Task: estimate the r2SCAN result for Fe1 Mo1 Si1 [F-43m, cubic] (for T = 300 K).
Answer: frequency below which heat is carried (50%) 123 cm-1 and frequency below which heat is carried (90%) 251 cm-1